Computed values

wurtzite gallium mononitride, calcium-fluorine pair (Ca_Ga–F_i), charge -1, C1 symmetry, local vibrational mode: the 2nd highest of 9, mostly of atoms other than the defect's F / HSE06 at r2SCAN's lattice (remark: may lie within the host's longitudinal optical band) / mode frequency (harmonic) 784 cm⁻¹
(101) surface of α-cristobalite SiO2 with 4.9 Q³ silanols/nm², band of the Si-O stretch of OH bonded to Si (mixed with the motion of the slab's own bonds; the lower in wavenumber of 2 such; one mode per cell) at the reacting site before the step O-HfCl3* + H2O2 → O-HfCl2(OOH)* + HCl (earlier: HfCl4 binds at O-H and loses Cl as HCl), slab model with a cell area of 1.6 nm² / rev-vdW-DF2 (remark: such values missed their lab check in r2SCAN+rVV10) / harmonic normal-mode frequency 903 cm⁻¹
w-aluminium nitride, boron-yttrium pair (B_Al–Y_Al), charge +1, Cs symmetry, local vibrational mode: the 2nd highest of 2 / PBEsol at r2SCAN's lattice / mode frequency (harmonic) 975 cm⁻¹
bare (0001)-oriented Ru, band of the C-H stretch of CH3 bonded to N (the 7th highest in wavenumber of 7 such; one mode per cell) at the reacting site after the step Ta(NMe2)5 → Ta(NMe2)4* + NMe2*, slab model with a cell area of 1.0 nm² / r2SCAN+rVV10 (remark: such values missed their lab check in r2SCAN+rVV10; the product may have lower forms) / harmonic normal-mode frequency 2722 cm⁻¹ / anharmonic frequency (Morse estimate) 2586 cm⁻¹ / harmonic frequency with H replaced by D 1984 cm⁻¹
InGaZnO4 (amorphous, surface OH: 6.9 nm⁻²), band of the torsion of CH3 bonded to C (2 modes per cell) at the reacting site before the step O-SiH2(NHtBu)* + H2O → O-SiH2(OH)* + tBuNH2 (earlier: SiH2(NHtBu)2 binds at O-H and loses NHtBu as tBuNH2), slab model with a cell area of 1.2 nm² / rev-vdW-DF2 (remark: such values missed their lab check in r2SCAN+rVV10; one small patch, and a learned potential made the glass) / harmonic band position averaged over modes with intensities as weights 284 cm⁻¹
m-HfO2(001), aminated, with bridging NH2 and bridging OH densities of 3.8 and 3.8 per nm² respectively, band of the Mo-O stretch of O bonded to Mo (one mode per cell) at the reacting site after the step N-H* + MoO2Cl2 → N-MoO2Cl* + HCl, slab model with a cell area of 1.1 nm² / DFT-PBEsol (remark: such values missed their lab check in r2SCAN+rVV10; the product may have lower forms) / harmonic normal-mode frequency 999 cm⁻¹
hydroxylated hexagonal La2O3(0001) surface with 10.0 OH/nm², band of the O-H stretch of hydrogen-bonded OH bonded to Hf and two La (one mode per cell) at the reacting site after the step O-HfCl3* + H2O → O-HfCl2(OH)* + HCl (earlier: HfCl4 binds at O-H and loses Cl as HCl), slab model with a cell area of 1.2 nm² / DFT-PBEsol (remark: such values missed their lab check in r2SCAN+rVV10; one of several forms of this termination; the product may have lower forms) / harmonic normal-mode frequency 2971 cm⁻¹
β-Si3N4(10-10) with 4.5 NH2 and 4.5 NH per nm², band of the Si-N stretch of NH2 bonded to Si (2 modes per cell) at the reacting site after the step N-H* + Hf(NMe2)4 → N-Hf(NMe2)3* + HNMe2, 1.3 nm² cell / r2SCAN+rVV10 (remark: such values missed their lab check in r2SCAN+rVV10; the product may have lower forms) / harmonic band position averaged over modes with intensities as weights 814 cm⁻¹ / harmonic frequency with H replaced by D 785 cm⁻¹